Simulation summary

Compound & Space group & Method & Result \\
\hline
As2 Bi2 Ca1 O12 Pb1 & C2 & r2SCAN & average distance between Ca and its 6 nearest neighbours 2.459 Å; average distance between Pb and its 6 nearest neighbours 2.512 Å \\
Ca1 Mg1 O16 P4 Sn2 & C2/m & r2SCAN & average distance between Ca and its 6 nearest neighbours 2.334 Å; average distance between Mg and its 6 nearest neighbours 2.219 Å \\
Ca5 S1 Se3 Sr1 Te2 & Cm & HSE06 & average distance between Ca and its 6 nearest neighbours 3.050 Å; average distance between Sr and its 6 nearest neighbours 3.130 Å \\